Calculated properties

* zinc-blende GaSb in F-43m, on the lattice of GaBi: DFT-PBEsol average nearest-neighbor distance 2.742 Å, Sb-site bond length averaged over the 4 nearest neighbours 2.742 Å
* ordered Ge0.25Si0.75O2 in Cmmm, orthorhombic, +1.6% biaxial strain in the (001) plane, other dimensions held: DFT-PBEsol average nearest-neighbor distance 1.788 Å, shortest Si–X distance (X in the first shell) 1.771 Å, maximum first-shell bond length around silicon 1.888 Å
* kesterite Cu2ZnSnSe4, +3% biaxial strain in the (100) plane, other dimensions held: DFT-PBEsol average nearest-neighbor distance 2.472 Å, shortest Sn–X distance (X in the first shell) 2.629 Å, maximum first-shell bond length around tin 2.629 Å
* Pb3Ge8C in Pm, monoclinic, on the lattice of Sn3Ge8C: DFT (LDA) average nearest-neighbor distance 2.330 Å, average distance from the Pb site to the atoms in its nearest-neighbour shell 2.678 Å